First-principles data

We ran HSE06+D3(BJ) on a 2D sheet of TaSnS4 (P21/m) (layer number N = 1) and found that its WF is 5.7 eV. When the He_i^0 defect in K2CrOF5 (C2/c) (supercell of 36 atoms) is calculated with r²SCAN, the total spin moment ms of the cell is 4 μ_B and the maximum spin magnetic moment on a single atom is 0.940 μ_B. When the (10-11) surface plane of Rh2ZnSn4 (R-3m) (slab thickness = 3.7 Å) is calculated with r²SCAN+D3(BJ)-ATM, the theoretical VBM–CBM gap is 0.0 eV. We ran GGA-PBEsol on the (100) surface plane of SrMg2Zn2 (I4/mmm) (slab thickness = 11.0 Å) and found that its theoretical VBM–CBM gap is 0.0 eV. We ran GGA-PBEsol on Cd substituting for In in Pu2Pt2In (P4/mbm) (1 in 6) (remark: not the ground state) and found that its electronic DOS in a window of about ±0.4 eV centered on the Fermi energy is 2.710 states/eV per atom, its spin polarization ratio near the Fermi energy is 79.51 %, its total spin moment ms of the cell is 62.41 μ_B and its maximum spin magnetic moment on a single atom is 4.718 μ_B. We ran MACE-MPA-0+D3(BJ) (machine-learned potential) on cubic Cs2SnBr6 and found that its E_f is -1.6 eV per atom. When ZrTeS2 (Pm) is calculated with LAK, the electronic DOS in a window of about ±0.4 eV centered on the Fermi energy is 0.133 states/eV per atom. When the Ga_Sb^0 defect in Ga2SbBi (P-4m2) (32-atom supercell, referenced to the pure elements) is calculated with DFT-LDA (remark: doubtful: it includes the strain energy of another functional's geometry), the E_form is 0.8 eV. When the V_Pd^0 defect (site 6 of 6) in Pd3InAs (P1) (supercell of 30 atoms) is calculated with AM05, the electronic DOS in a window of about ±0.4 eV centered on the Fermi energy is 0.414 states/eV per atom. We ran DFT-LDA on Ti2Cr2CN3 (R-3m) and found that its electronic DOS in a window of about ±0.2 eV centered on the Fermi energy is 0.976 states/eV per atom and its maximum spin magnetic moment on a single atom is 0.000 μ_B. When the V_Sn^0 defect (site 1 of 2) in CuGaSn3O8 (Cm) (supercell of 26 atoms) is calculated with r²SCAN, the average outward breathing displacement of the defect's nearest neighbours is 0.162 angstrom and the max. displacement of host atoms is 0.748 angstrom. When Sr4CrMoO8 (Cmmm) is calculated with r²SCAN, the mean bond length at the Cr site for 6-fold coordination is 1.970 angstrom.